Simulation summary

When Ga2Al2WCrTi4 (space group Pm) (4/4 superlattice) is calculated with DFT (LDA) (remark: doubtful: it includes the strain energy of another functional's geometry), the ΔEf is -0.20 eV per atom.
We ran hybrid DFT (HSE06) on AlAgO2 (space group P6_3/mmc) and found that its ΔEf is -2.07 eV per atom.
We ran TM on NiRh3 (space group Pm-3m) (remark: doubtful: it includes the strain energy of another functional's geometry) and found that its ΔEf is 0.05 eV per atom.
We ran DFT (r2SCAN) on Zr2Hf2C3S (space group Cmm2) (2/2 superlattice) and found that its ΔEf is -1.23 eV per atom.
When GaPd2SrSi (space group P4/nmm) is calculated with AM05 (remark: doubtful: it includes the strain energy of another functional's geometry), the ΔEf is -0.77 eV per atom.
When InTi2 (space group Cmcm) is calculated with PET-OMat-S (machine-learned potential), the ΔEf is -0.15 eV per atom.
We ran DFT-PBEsol on Cu6SiGe (space group Pmm2) (1/1 superlattice) and found that its ΔEf is -0.07 eV per atom.
When Rh2MoTa (space group P4/mmm) (1/1 superlattice) is calculated with DFT (r2SCAN), the ΔEf is -0.32 eV per atom.
When PtCo4W (space group F-43m) is calculated with PET-OMat-S (machine-learned potential), the ΔEf is -0.03 eV per atom.
We ran OFR2 on Co6Nb4SiGe (space group P-3m1) (1/1 superlattice) (remark: doubtful: it includes the strain energy of another functional's geometry) and found that its ΔEf is -0.40 eV per atom.
When AuAl2 (Fm-3m) is measured, the formation enthalpy is -0.437 eV/atom (298 K). When purple plague (AuAl2) (space group Fm-3m) is calculated with WC, the ΔEf is -0.42 eV per atom.
We ran rMS-RPBEl on ZrRu2Si2 (space group I4/mmm) (remark: doubtful: it includes the strain energy of another functional's geometry) and found that its ΔEf is -0.79 eV per atom.
When TiCrAu10 (space group Pmma) (2 + 2 superlattice) is calculated with DFT (r2SCAN), the ΔEf is -0.12 eV per atom.
When In2Mg4CaSrO2 (space group P4/mmm) (2/2 superlattice) is calculated with AM05 (remark: doubtful: it includes the strain energy of another functional's geometry), the ΔEf is -1.09 eV per atom.
In the lab, Co2Nb (Fd-3m) shows a formation enthalpy of -13.7 kcal/mol (298 K). When cubic Laves phase Co2Nb is calculated with RPA@r²SCAN, the ΔEf is -0.09 eV per atom.
When NbVC2 (space group Pmmm) (3 + 3 superlattice) is calculated with DFT-PBEsol, the ΔEf is -0.53 eV per atom.
We ran DFT (r2SCAN) on AlAgS2 (space group P3m1) and found that its ΔEf is -0.86 eV per atom.
When CaBaO4 (space group Cmmm) (1/1 superlattice) is calculated with OFR2, the ΔEf is -1.93 eV per atom.
We ran DFT (LDA) on MoWCoNi (space group P4/nmm) (1 + 1 superlattice) (remark: doubtful) and found that its ΔEf is -0.01 eV per atom.
When SnW3 (space group Pm-3n) is calculated with DFT (r2SCAN), the ΔEf is 0.39 eV per atom.
We ran DFT (LDA) on CrW4 (space group R-3m) (remark: doubtful: it includes the strain energy of another functional's geometry) and found that its ΔEf is 0.08 eV per atom.
Experiment gives CsCN (Pm-3m) a formation enthalpy of -0.39 eV/atom (298 K). We ran DFT (r2SCAN) on CsCN (space group R3m) and found that its ΔEf is -0.44 eV per atom.
We ran DFT-PBEsol on Zr8FeNiCo2 (space group P422) (1 + 1 superlattice) and found that its ΔEf is -0.27 eV per atom.
When BiCsTe2 (space group R3m) is calculated with PET-OMat-S (machine-learned potential), the ΔEf is -0.62 eV per atom.
We ran MS-B86bl on BiHfSb (space group Pma2) (2/2 superlattice) and found that its ΔEf is -0.23 eV per atom.
We ran hybrid DFT (HSE06) on NaLiPbGeBr6 (space group R3) and found that its ΔEf is -1.18 eV per atom.
When Pt4IrCoMn2 (space group P4/mmm) (2/2 superlattice) is calculated with hybrid DFT (HSE06) (remark: not the ground state; doubtful: it includes the strain energy of another functional's geometry), the ΔEf is -0.48 eV per atom.
We ran DFT-PBEsol on WVB4 (space group Pmma) (2/2 superlattice) and found that its ΔEf is -0.46 eV per atom.
When Ga2In2P2AsSb (space group C2) (1/1 superlattice) is calculated with rSCAN, the ΔEf is -0.34 eV per atom.
We ran SCAN+rVV10 on SnSiO4 (space group I-4m2) (remark: doubtful: it includes the strain energy of another functional's geometry) and found that its ΔEf is -2.22 eV per atom.
When InAuPd3 (space group C2/c) is calculated with DFT (LDA) (remark: doubtful: it includes the strain energy of another functional's geometry), the ΔEf is -0.34 eV per atom.
When Cu3Hf (space group Pm-3m) is calculated with RPA@r²SCAN (remark: doubtful: it includes the strain energy of another functional's geometry), the ΔEf is 0.15 eV per atom.